Crystal  Space group  Theory  Result
TlAgZn2As2Se6  No. 23  HSE  computed direct gap Eg^dir 2.09 eV
Cs3MoO4  No. 62  r2SCAN+U  computed direct gap Eg^dir 1.63 eV; computed energy gap including spin-orbit interaction 1.62 eV
Al4GeSiAs4  No. 31  HSE  computed direct gap Eg^dir 1.56 eV; ρ 3.73 g cm⁻³; decomposition energy ΔEd (compound minus competing phases) 31 meV per atom
ordered GaSb0.5P0.5  No. 122  HSE  computed direct gap Eg^dir 1.58 eV; ρ 5.01 g cm⁻³; decomposition energy ΔEd (compound minus competing phases) 39 meV per atom
BaLa2MnN5  No. 140  HSE  computed direct gap Eg^dir 0.25 eV
2H delafossite CuCoO2  -  r2SCAN+U  computed direct gap Eg^dir 2.39 eV
ZnBeSiO4  R3  HSE  computed direct gap Eg^dir 6.14 eV
Cs2MgGeTe4  No. 15  HSE  computed direct gap Eg^dir 1.30 eV; computed energy gap including spin-orbit interaction 1.20 eV
Zn2GeSiP4  I-4  HSE  computed direct gap Eg^dir 2.09 eV; ρ 3.76 g cm⁻³; decomposition energy ΔEd (compound minus competing phases) 0 meV per atom
Na2NiC4  C2/m  HSE  computed direct gap Eg^dir 2.45 eV; ρ 2.54 g cm⁻³; decomposition energy ΔEd (compound minus competing phases) 318 meV per atom
Sr4SnTe5  No. 164  r2SCAN+rVV10  computed direct gap Eg^dir 1.55 eV
InGe2Te  No. 164  HSE  computed direct gap Eg^dir 0.52 eV; computed energy gap including spin-orbit interaction 0.41 eV
Mg5Zn(NO3)(OH)7F4  No. 4  HSE  computed direct gap Eg^dir 4.17 eV
PbPtO2  No. 74  r2SCAN+rVV10  computed direct gap Eg^dir 0.16 eV
alabandite (MnS)  -  HSE  computed direct gap Eg^dir 3.42 eV
SrLaVO5  No. 14  HSE  computed direct gap Eg^dir 4.57 eV